Calculated properties

Q: What does HSE06 on r2SCAN geometries give for bulk SnO2 (P42/mnm) in which H substitutes for 2.08 mol% of the O (dopant density 1.1×10²¹ cm⁻³) (without spin-orbit coupling, periodic arrangement of neutral dopant atoms, undoped bulk r2SCAN cell dimensions) (remark: not checked against measurements)?
A: The Fermi velocity relative to that of the undoped band, corrected for supercell zone folding is 0.76, the retained spectral weight (unfolded band, Fermi surface) is 75 %, the projection of the band onto H atoms at the Fermi surface is 0.6 % and the site-projected band weight at the Fermi surface (replaced atom, before doping) is 0.9 %.

Task: estimate the LAK on r2SCAN geometries result for Hf-doped ZnO (P63mc, 6.25% of Zn sites substituted, 2.6×10²¹ cm⁻³) (without spin-orbit coupling, periodic arrangement of neutral dopant atoms, undoped bulk r2SCAN cell dimensions) (remark: not checked against measurements).
Answer: Fermi velocity relative to that of the undoped band, corrected for supercell zone folding 0.97, retained spectral weight (unfolded band, Fermi surface) 92 %, projection of the band onto Hf atoms at the Fermi surface 3.7 % and site-projected band weight at the Fermi surface (replaced atom, before doping) 2.6 %

Q: What does r2SCAN meta-GGA give for SiGe (F-43m) with C on 3.7% of the Si sites (8.7×10²⁰ cm⁻³) (ordered alloy, periodic array of neutral dopants, at the undoped r2SCAN lattice, no spin-orbit coupling) (remark: not checked against measurements)?
A: The ratio of doped to pristine conduction band velocity where EF would lie with one electron per dopant, corrected for the array's zone folding is 0.91, the Bloch character of the unfolded conduction band at the filling level for one electron per dopant atom is 90 %, the site-projected CB weight on C (at the filling level for 1 electron/dopant) is 4.8 % and the contribution of the replaced host atom to the conduction band before doping, at the Fermi level for one electron per dopant is 1.7 %.

Task: estimate the LAK on r2SCAN geometries result for bulk SnO2 (P42/mnm) in which Zr substitutes for 4.17 mol% of the Sn (dopant density 1.1×10²¹ cm⁻³) (without spin-orbit coupling, periodic arrangement of neutral dopant atoms, undoped bulk r2SCAN cell dimensions) (remark: not checked against measurements).
Answer: ratio of doped to pristine conduction band velocity where EF would lie with one electron per dopant, corrected for the array's zone folding 0.96, Bloch character of the unfolded conduction band at the filling level for one electron per dopant atom 95 %, site-projected CB weight on Zr (at the filling level for 1 electron/dopant) 0.3 % and contribution of the replaced host atom to the conduction band before doping, at the Fermi level for one electron per dopant 2.3 %

Q: What does r2SCAN meta-GGA give for InGaZnO4 (space group R3m) with 6.25% Ge substitution on the Zn sublattice (7.7×10²⁰ cm⁻³) (host crystal with unmixed Ga and Zn layers at its undoped r2SCAN lattice constants, regularly spaced neutral dopants, without spin-orbit effects) (remark: not checked against measurements)?
A: The Fermi velocity relative to that of the undoped band, corrected for supercell zone folding is 1, the retained spectral weight (unfolded band, Fermi surface) is 96 %, the projection of the band onto Ge atoms at the Fermi surface is 1.1 % and the site-projected band weight at the Fermi surface (replaced atom, before doping) is 0.5 %.

Q: What does LAK on r2SCAN geometries give for c-Si (Fd-3m) containing 1.5×10²¹ Sb atoms per cm³ on lattice sites (3.12 at.%) (without spin-orbit coupling, periodic arrangement of neutral dopant atoms, undoped bulk r2SCAN cell dimensions) (remark: not checked against measurements)?
A: The Fermi velocity relative to that of the undoped band, corrected for supercell zone folding is 1, the retained spectral weight (unfolded band, Fermi surface) is 98 %, the projection of the band onto Sb atoms at the Fermi surface is 8.5 % and the site-projected band weight at the Fermi surface (replaced atom, before doping) is 3.1 %.

Task: estimate the TASK on r2SCAN geometries result for SiGe (F-43m) with In on 3.7% of the Ge sites (8.7×10²⁰ cm⁻³) (ordered alloy, periodic array of neutral dopants, at the undoped r2SCAN lattice, no spin-orbit coupling) (remark: not checked against measurements).
Answer: Fermi velocity relative to that of the undoped band, corrected for supercell zone folding 0.98, retained spectral weight (unfolded band, Fermi surface) 79 %, projection of the band onto In atoms at the Fermi surface 9.5 % and site-projected band weight at the Fermi surface (replaced atom, before doping) 2.2 %

Q: What does TASK on r2SCAN geometries give for the F-43m GaAs host with carbon incorporated at 3.7% of the arsenic lattice positions (8.1×10²⁰ cm⁻³) (without spin-orbit coupling, periodic arrangement of neutral dopant atoms, undoped bulk r2SCAN cell dimensions) (remark: not checked against measurements)?
A: The Fermi velocity relative to that of the undoped band, corrected for supercell zone folding is 0.97, the retained spectral weight (unfolded band, Fermi surface) is 97 %, the projection of the band onto C atoms at the Fermi surface is 1.8 % and the site-projected band weight at the Fermi surface (replaced atom, before doping) is 2.7 %.

Q: What does r2SCAN meta-GGA give for Zn-doped GaN (P63mc, 2.78% of Ga sites substituted, 1.2×10²¹ cm⁻³) (without spin-orbit coupling, periodic arrangement of neutral dopant atoms, undoped bulk r2SCAN cell dimensions) (remark: not checked against measurements; the mass is rough, as the band is strongly mixed)?
A: The Fermi velocity relative to that of the undoped band, corrected for supercell zone folding is 0.94.

Task: estimate the r2SCAN meta-GGA result for Lu-doped In2O3 (Ia-3, 9.5×10²⁰ cm⁻³, 3.12% of In sites substituted) (neutral dopants periodically arranged on sites of symmetry 2 with 6-fold oxygen coordination, undoped lattice constants from r2SCAN, SOC omitted) (remark: not checked against measurements; another form is close in energy, and other methods may prefer it).
Answer: ratio of doped to pristine conduction band velocity where EF would lie with one electron per dopant, corrected for the array's zone folding 0.98, Bloch character of the unfolded conduction band at the filling level for one electron per dopant atom 98 %, site-projected CB weight on Lu (at the filling level for 1 electron/dopant) 0.6 % and contribution of the replaced host atom to the conduction band before doping, at the Fermi level for one electron per dopant 1.7 %

Q: What does TASK on r2SCAN geometries give for SiGe (F-43m) with C on 1.56% of the Ge sites (3.7×10²⁰ cm⁻³) (ordered alloy, periodic array of neutral dopants, at the undoped r2SCAN lattice, no spin-orbit coupling) (remark: not checked against measurements)?
A: The ratio of doped to pristine conduction band velocity where EF would lie with one electron per dopant, corrected for the array's zone folding is 0.95, the Bloch character of the unfolded conduction band at the filling level for one electron per dopant atom is 81 %, the site-projected CB weight on C (at the filling level for 1 electron/dopant) is 2.7 % and the contribution of the replaced host atom to the conduction band before doping, at the Fermi level for one electron per dopant is 0.8 %.

Q: What does HSE06 on r2SCAN+rVV10 geometries give for 2H-MoS2 (P63/mmc) with P on 6.25% of the S sites (2.3×10²¹ cm⁻³) (bulk layered crystal, periodic array of neutral dopants, at the undoped r2SCAN+rVV10 lattice, no spin-orbit coupling) (remark: not checked against measurements)?
A: The Fermi velocity relative to that of the undoped band, corrected for supercell zone folding is 1.03, the retained spectral weight (unfolded band, Fermi surface) is 73 %, the projection of the band onto P atoms at the Fermi surface is 4.8 % and the site-projected band weight at the Fermi surface (replaced atom, before doping) is 1.9 %.

Q: What does r2SCAN meta-GGA give for β-Ga2O3 (C2/m) with La on 8.33% of the Ga sites (3.2×10²¹ cm⁻³) (periodic array of neutral dopants, site beside 6 O, at the undoped r2SCAN lattice, no spin-orbit coupling) (remark: not checked against measurements)?
A: The ratio of doped to pristine conduction band velocity where EF would lie with one electron per dopant, corrected for the array's zone folding is 1, the Bloch character of the unfolded conduction band at the filling level for one electron per dopant atom is 81 %, the site-projected CB weight on La (at the filling level for 1 electron/dopant) is 1.8 % and the contribution of the replaced host atom to the conduction band before doping, at the Fermi level for one electron per dopant is 4.0 %.

Q: What does LAK on r2SCAN geometries give for the F-43m SiGe host with tin incorporated at 0.926% of the silicon lattice positions (2.2×10²⁰ cm⁻³) (ordered alloy, periodically repeated neutral dopants, lattice constants fixed at the undoped r2SCAN values, no SOC) (remark: not checked against measurements)?
A: The ratio of doped to pristine conduction band velocity where EF would lie with one electron per dopant, corrected for the array's zone folding is 1, the Bloch character of the unfolded conduction band at the filling level for one electron per dopant atom is 99 %, the site-projected CB weight on Sn (at the filling level for 1 electron/dopant) is 0.6 % and the contribution of the replaced host atom to the conduction band before doping, at the Fermi level for one electron per dopant is 0.4 %.

Q: What does HSE06 on r2SCAN geometries give for the F-43m InAs host with selenium incorporated at 3.12% of the arsenic lattice positions (5.6×10²⁰ cm⁻³) (neutral dopants in a periodic supercell, lattice constants fixed at the undoped r2SCAN+rVV10 values, without SOC) (remark: not checked against measurements)?
A: The Fermi velocity relative to that of the undoped band, corrected for supercell zone folding is 0.99, the retained spectral weight (unfolded band, Fermi surface) is 96 %, the projection of the band onto Se atoms at the Fermi surface is 1.8 % and the site-projected band weight at the Fermi surface (replaced atom, before doping) is 1.2 %.

Task: estimate the r2SCAN meta-GGA result for SiGe (F-43m) with N on 6.25% of the Si sites (1.5×10²¹ cm⁻³) (ordered alloy, periodic array of neutral dopants, at the undoped r2SCAN lattice, no spin-orbit coupling) (remark: not checked against measurements).
Answer: ratio of doped to pristine conduction band velocity where EF would lie with one electron per dopant, corrected for the array's zone folding 0.86, Bloch character of the unfolded conduction band at the filling level for one electron per dopant atom 66 %, site-projected CB weight on N (at the filling level for 1 electron/dopant) 8.6 % and contribution of the replaced host atom to the conduction band before doping, at the Fermi level for one electron per dopant 3.0 %

Task: estimate the TASK on r2SCAN geometries result for Si3Ge in the P-4m2 structure with 2.08% substitution of Ge by Sn (2.5×10²⁰ cm⁻³) (ordered alloy, periodically repeated neutral dopants, lattice constants fixed at the undoped r2SCAN values, no SOC) (remark: not checked against measurements).
Answer: ratio of doped to pristine conduction band velocity where EF would lie with one electron per dopant, corrected for the array's zone folding 1, Bloch character of the unfolded conduction band at the filling level for one electron per dopant atom 100 %, site-projected CB weight on Sn (at the filling level for 1 electron/dopant) 1.0 % and contribution of the replaced host atom to the conduction band before doping, at the Fermi level for one electron per dopant 0.9 %

Q: What does HSE06 on r2SCAN geometries give for ZnO (P63mc) with Mo on 2.78% of the Zn sites (1.2×10²¹ cm⁻³) (periodic array of neutral dopants, at the undoped r2SCAN lattice, site symmetry 3m, no spin-orbit coupling) (remark: not checked against measurements)?
A: The Fermi velocity relative to that of the undoped band, corrected for supercell zone folding is 0.98, the retained spectral weight (unfolded band, Fermi surface) is 93 %, the projection of the band onto Mo atoms at the Fermi surface is 2.8 % and the site-projected band weight at the Fermi surface (replaced atom, before doping) is 1.2 %.

Task: estimate the TASK on r2SCAN geometries result for In2O3 (Ia-3) with Tl on 6.25% of the In sites (1.9×10²¹ cm⁻³) (periodic array of neutral dopants, site beside 6 O, at the undoped r2SCAN lattice, site symmetry 2, no spin-orbit coupling) (remark: not checked against measurements; another form is close in energy, and other methods may prefer it).
Answer: ratio of doped to pristine conduction band velocity where EF would lie with one electron per dopant, corrected for the array's zone folding 0.90, Bloch character of the unfolded conduction band at the filling level for one electron per dopant atom 66 %, site-projected CB weight on Tl (at the filling level for 1 electron/dopant) 27 % and contribution of the replaced host atom to the conduction band before doping, at the Fermi level for one electron per dopant 3.3 %

Q: What does TASK on r2SCAN geometries give for InGaZnO4 (R3m) containing 1.4×10²¹ cm⁻³ of Tl_In defects (11.1% of In sites) (host crystal with unmixed Ga and Zn layers at its undoped r2SCAN lattice constants, regularly spaced neutral dopants, without spin-orbit effects) (remark: not checked against measurements)?
A: The ratio of doped to pristine conduction band velocity where EF would lie with one electron per dopant, corrected for the array's zone folding is 0.82, the Bloch character of the unfolded conduction band at the filling level for one electron per dopant atom is 59 %, the site-projected CB weight on Tl (at the filling level for 1 electron/dopant) is 30 % and the contribution of the replaced host atom to the conduction band before doping, at the Fermi level for one electron per dopant is 2.8 %.

Q: What does HSE06 on r2SCAN geometries give for SnO2 (P42/mnm) with Ge on 6.25% of the Sn sites (1.7×10²¹ cm⁻³) (periodic array of neutral dopants, at the undoped r2SCAN lattice, no spin-orbit coupling) (remark: not checked against measurements)?
A: The ratio of doped to pristine conduction band velocity where EF would lie with one electron per dopant, corrected for the array's zone folding is 1, the Bloch character of the unfolded conduction band at the filling level for one electron per dopant atom is 99 %, the site-projected CB weight on Ge (at the filling level for 1 electron/dopant) is 3.7 % and the contribution of the replaced host atom to the conduction band before doping, at the Fermi level for one electron per dopant is 3.3 %.

Q: What does TASK on r2SCAN geometries give for SnO2 (tetragonal, P42/mnm) with 1.04% H occupancy of the O site (5.7×10²⁰ cm⁻³) (without spin-orbit coupling, periodic arrangement of neutral dopant atoms, undoped bulk r2SCAN cell dimensions) (remark: not checked against measurements)?
A: The Fermi velocity relative to that of the undoped band, corrected for supercell zone folding is 0.88, the retained spectral weight (unfolded band, Fermi surface) is 91 %, the projection of the band onto H atoms at the Fermi surface is 0.4 % and the site-projected band weight at the Fermi surface (replaced atom, before doping) is 0.5 %.

Task: estimate the LAK on r2SCAN geometries result for InGaZnO4 (R3m) containing 3.1×10²¹ cm⁻³ of Lu_In defects (25% of In sites) (host crystal with unmixed Ga and Zn layers at its undoped r2SCAN lattice constants, regularly spaced neutral dopants, without spin-orbit effects) (remark: not checked against measurements).
Answer: ratio of doped to pristine conduction band velocity where EF would lie with one electron per dopant, corrected for the array's zone folding 0.99, Bloch character of the unfolded conduction band at the filling level for one electron per dopant atom 95 %, site-projected CB weight on Lu (at the filling level for 1 electron/dopant) 1.9 % and contribution of the replaced host atom to the conduction band before doping, at the Fermi level for one electron per dopant 5.9 %

Q: What does HSE06 on r2SCAN geometries give for Mg-doped ZnO (P63mc, 2.78% of Zn sites substituted, 1.2×10²¹ cm⁻³) (without spin-orbit coupling, periodic arrangement of neutral dopant atoms, undoped bulk r2SCAN cell dimensions) (remark: not checked against measurements)?
A: The ratio of doped to pristine conduction band velocity where EF would lie with one electron per dopant, corrected for the array's zone folding is 1, the Bloch character of the unfolded conduction band at the filling level for one electron per dopant atom is 99 %, the site-projected CB weight on Mg (at the filling level for 1 electron/dopant) is 0.4 % and the contribution of the replaced host atom to the conduction band before doping, at the Fermi level for one electron per dopant is 1.3 %.